Computed values

rev-vdW-DF2 on r²SCAN+rVV10 geometries run on amorphous Si36O75H6 cell representing SiO2 with one OH per six silicon atoms, reaction Si-O + H2O → Si-OH + H-O of one molecule with one Si-O bond, one bond chosen as representative, 1.61 Å long, coordination 4 O at the attacked Si and 2 Si at the leaving O, angle at that O 171° (remark: barely checked against measurements; the glass is a bond-switching model; probably about 0.2 eV too low, to judge by coupled cluster on molecules) finished: transition-state energy relative to the gas-phase molecule and pristine glass = 1.10 eV, energy barrier relative to the most stable pre-reaction complex at the bond = 1.44 eV
HSE06 on r²SCAN+rVV10 geometries run on Sc-doped layered hexagonal GaN (25% of cation sites, layers held flat), zero external stress, random alloy modelled by one Ga36Sc12N48 SQS (remark: not checked against measurements) finished: energy above the wurtzite phase = 276.1 meV per formula unit
binary-encounter-Bethe (BEB) theory on Hartree-Fock orbitals with an ωB97M-V threshold run on gaseous TiOCl2, name: dichlorooxotitanium (remark: not checked against measurements; Hartree-Fock's electronic state may differ from DFT's) finished: maximum total electron ionization cross section σ_max = 10.1 Å², energy of the electron-impact ionisation cross-section maximum = 78 eV
r²SCAN+rVV10 run on trisilylamine adsorbed on Si0.5Ge0.5(100)-(2×1), with one Cl on each dimer atom, coverage 0.82 per nm², intact (remark: one random arrangement of the alloy; at best metastable, as a reacted form is lower in r2SCAN+rVV10) finished: energy cost of deforming the surface to its adsorbed geometry = 0.06 eV, distortion energy of the adsorbate, E_dist,ads = 0.03 eV, interaction energy between the distorted adsorbate and distorted surface = -0.43 eV, nonlocal correlation contribution to the adsorption energy (dispersion) = -0.31 eV
DLPNO-CCSD(T)/CBS//B3LYP-D4 plus ωB97M-V/SMD solvation run on aqueous cleavage of the Si-O bond of Si(OH)3-OCH3 (a cluster model of deposited SiO2) by F⁻, associative pathway, 3 additional explicit waters, etchant concentration 1 mol/L (remark: this method missed its lab check) finished: G(reactant complex) − G(separated reactants) at 25 °C = 14.8 kJ mol⁻¹, free energy of the Si–F bond-forming transition state TS1 relative to the isolated reactants at 25 °C = 41.7 kJ mol⁻¹, Gibbs free energy of the intermediate (adduct) relative to the separated reactants at 25 °C = 25.4 kJ mol⁻¹, G(TS2) − ΣG(isolated reactants) for Si–O bond breaking with 2 H transfers at 25 °C = 74.8 kJ mol⁻¹, ΔG of the product complex vs. separated reactants (25 °C) = 23.2 kJ mol⁻¹
transition-state theory on r²SCAN+rVV10 run on borophosphosilicate glass with three B and two P to 14 Si (modelled as Si28B6P4O75), one Ne atom, at one cell's bottleneck, in a ring of 7 Si, 1 B, 3 P and 11 O atoms, centred 2.42 Å from the nearest atom of the undisturbed glass, closest contact Ne to O 2.53 Å (remark: not checked against measurements; the glass is a bond-switching model; uncertain by an order of magnitude or more; a real film may be far more permeable) finished: base-10 logarithm of the gas permeability of that cell in mol/(m·s·Pa) at 25 °C in the dilute limit = -15.7, base-10 logarithm of the gas permeability of that cell in mol/(m·s·Pa) at 200 °C in the dilute limit = -14.8, base-10 logarithm of the gas permeability of that cell in mol/(m·s·Pa) at 400 °C in the dilute limit = -14.4, base-10 logarithm of the gas permeability of that cell in mol/(m·s·Pa) at 900 °C in the dilute limit = -13.8
PBEsol ΔSCF on r²SCAN+rVV10 geometries run on hydroxylated h-La2O3(0001) with 10.0 OH nm⁻², S atom (in CH3O3S; bonded to 3 O and C) of the adsorbed product of the step OH* + MeSO3H → O3SMe* + H2O, adsorbed at a surface density of 0.83 × 10¹⁴ per cm² (remark: not checked against measurements; one of several forms of this termination; the surface is metastable, as it has a lower form; the product may have lower forms; a little less sure, as it converged slowly) finished: S 2p3/2 core-level shift relative to S bonded to 3 O and C in gas-phase MeSO3H = -2.37 eV
HSE06 run on m-HfO2, Y_Hf–v_O center, charge 0, spin 1/2, on the O site with 3 Hf at a mean 2.08 Å, about C1 symmetry, nucleus: Hf with 7 O at 2.04 to 2.25 Å, 3.38 Å from the atom with the most spin finished: Voronoi spin population of the atom = 0.005 electrons, Nd↑ − Nd↓ in the atom's PAW sphere = 0.004 electrons
rev-vdW-DF2 run on CCH2OH adsorbed on Ru(0001) (remark: this method missed its lab check) finished: formation energy referenced to gas-phase CH4, H2O and H2 = 1.68 eV
PBEsol ΔSCF on r²SCAN+rVV10 geometries run on gaseous tris(N,N'-diisopropylformamidinato)yttrium (Y(iPr-fmd)3), C atom (bonded to 3 H and C; one of 12 alike), isolated-molecule calculation (remark: its lab check passed, but lacked some of these elements) finished: C 1s binding energy (referenced to the vacuum level, calibrated to one measured line) = 289.90 eV, C 1s binding energy shift relative to C bonded to 4 H in gas-phase CH4 = -0.94 eV
r2SCAN run on interstitial H in amorphous In-Ga-Zn oxide (In:Ga:Zn = 1:1:4), charge -1, as a hydroxyl whose O is bonded to Zn at 2.02 Å, Zn at 2.27 Å, In at 2.30 Å, with the next O 1.99 Å from H (remark: a learned potential made the glass; this method's wavenumbers just missed their lab check) finished: ν_O-H (harmonic) = 3583 cm^-1, interatomic distance of the O–H bond = 0.972 angstrom, Bader charge of H = 0.56 e
G0W0 from r²SCAN + r²SCAN relaxation energies run on rhombohedral YOF, C_Y defect (remark: a charge may not be stable; the host's gap may be too narrow; not converged with the cell's size; not checked against measurements) finished: transition level ε(-/2-) measured from the VBM = 5.91 eV
PBEsol run on α-cristobalite SiO2(101) slab bearing 4.9 single silanols (≡Si-OH) per square nanometer of surface, band of the antisymmetric C-H stretch of CH3 bonded to N (the higher in wavenumber of 2 such; 3 modes per cell) at the reacting site after the step O-H* + HfCp(NMe2)3 → O-Hf(C5H5)(NMe2)2* + HNMe2, 1.6 nm² supercell (remark: not checked against measurements; the product may have lower forms) finished: infrared intensity I⊥ (per cell, field perpendicular to the surface plane) = 4.9 km/mol
r2SCAN run on amorphous In-Ga mixed oxide with a molar In-to-Ga ratio of 1:1, 13 O atoms (those within 4 Å of the defect) at an O vacancy (charge +2; the missing O was bonded to 2 In and 1 Ga; nearest metals In at 2.1 Å, In at 2.7 Å, Ga at 3.0 Å, Ga at 3.1 Å and Ga at 3.2 Å) (remark: not checked against measurements; a learned potential made the glass; includes a lasting rearrangement of the glass; without the cell's charged background, about 0.2 eV higher per unit of positive charge) finished: mean initial-state ΔEB(O 1s) relative to the same atoms with no defect = -0.04 eV
PBEsol on HSE06 geometries run on zircon (ZrSiO4), v_Si defect, charge -1, spin 1/2, about C1 symmetry, nucleus: O with 1 O at 1.31 Å and 2 Zr at 2.20 to 2.32 Å, 1.31 Å from the atom with the most spin (remark: the state is in doubt) finished: isotropic hyperfine interaction with the oxygen-17 nucleus = -11.6 MHz, ¹⁷O dipolar hyperfine coupling T (A∥ = a_iso + 2T) = -50.0 MHz, quadrupolar coupling constant χ of oxygen-17 = -12.7 MHz, Voronoi spin population of the atom = 0.296 electrons
rev-vdW-DF2 run on Ru(dmbd)(CO)3 adsorbed on Al-terminated RuAl(100), dmbd: 2,3-dimethylbutadiene (remark: this method missed its lab check on binding energies) finished: Gibbs adsorption energy within the harmonic approximation at 200 °C and 10 Pa = 0.25 eV, Gibbs adsorption energy within the harmonic approximation at 300 °C and 10 Pa = 0.57 eV, Gibbs adsorption energy within the harmonic approximation at 400 °C and 10 Pa = 0.88 eV
r²SCAN-D4//ωB97X-D3(BJ) run on gas-phase dissociation MgCl(OMe) → Mg(OMe) + Cl (remark: not checked against measurements) finished: dissociation energy at 0 K = 4.72 eV
r2SCAN run on amorphous In-Zn mixed oxide with a molar In-to-Zn ratio of 1:3, In atom (bonded to 5 O; 3.83 Å from the defect) at an O vacancy holding one H (charge +1; as H on metal; the missing O was bonded to 2 In and 2 Zn; nearest metals In at 2.1 Å, Zn at 2.2 Å, In at 2.5 Å, Zn at 2.7 Å and Zn at 2.7 Å) (remark: such values missed their lab check, which had only other elements; a learned potential made the glass) finished: QCC C_Q for In-115 = 215 MHz, EFG asymmetry parameter η = 0.70
rev-vdW-DF2 run on the reaction chain-C6* → CCCC* + C2* on Rh(211), chain-C6: a chain of bare carbon atoms (remark: not checked against measurements) finished: reaction energy with each species adsorbed separately = -0.72 eV
PBEsol ΔSCF on r²SCAN+rVV10 geometries run on GaAs(110) slab with each top Ga terminated by a single OH and each top As by a single H, Cl atom (in ClMoO2; bonded to Mo) of the adsorbed product of the step O-H* + MoO2Cl2 → O-MoO2Cl* + HCl, adsorbed at a surface density of 0.74 × 10¹⁴ per cm² (remark: not checked against measurements; the surface is metastable, as it has a lower form; the product may have lower forms; less sure, as electrons probably drifted into a level that the hole pulls down) finished: Cl 2p3/2 core-electron binding energy shift (ΔCEBE) relative to Cl bound to Mo in an isolated MoO2Cl2 molecule = -2.10 eV
r²SCAN + transition-state theory run on O vacancy in a-InGaZnO4 (quench rate 3 K/ps), mean of the values at the individual sites (remark: a learned potential made the glass; not checked against measurements) finished: log10(k/s⁻¹) for the lowest-barrier vacancy jump at 100 °C, q = +2 = 4.2, log10(k/s⁻¹) for the lowest-barrier vacancy jump at 250 °C, q = +2 = 6.7, log10(k/s⁻¹) for the lowest-barrier vacancy jump at 400 °C, q = +2 = 8.1
HSE06 on r²SCAN geometries run on amorphous In-Ga-Zn-O (In:Ga:Zn = 1:2:1), Ga atom (bonded to 4 O; 3.92 Å from the defect) at interstitial H (charge -1; as a hydroxyl; nearest metals In at 2.5 Å, In at 2.6 Å, In at 2.6 Å, Ga at 2.9 Å and In at 3.0 Å) (remark: such values missed their lab check; a learned potential made the glass; it may ionize in a larger cell; metals trap two of the electrons, and in HSE06 such forms are almost never as stable as charge +1; includes a lasting rearrangement of the glass) finished: gallium-71 quadrupolar coupling C_Q = -16.2 MHz
ωB97M-V//ωB97X-D3(BJ) run on gas-phase dissociation GaEtCl⁺ → GaEt + Cl⁺ (remark: not checked against measurements) finished: E_diss at 0 K = 9.13 eV
rev-vdW-DF2//r²SCAN+rVV10 run on amorphous Al2O3 surface with an OH density of 7.2 nm⁻², inhibitor layer of benzenethiol (bound by PhSH + OH* → C6H5S* + H2O), 1.11 nm² surface unit cell (remark: r2SCAN+rVV10 missed its lab check on layers' densities and losses; one patch of a glass that a learned potential made; the full layer is unfavourable at 200 °C and 100 Pa; the slab has a lower form) finished: coverage-dependent reaction energy per added molecule (1.8 to 2.7 molecules per nm²) = 0.35 eV, coverage-dependent reaction energy per added molecule (2.7 to 3.6 molecules per nm²) = 0.37 eV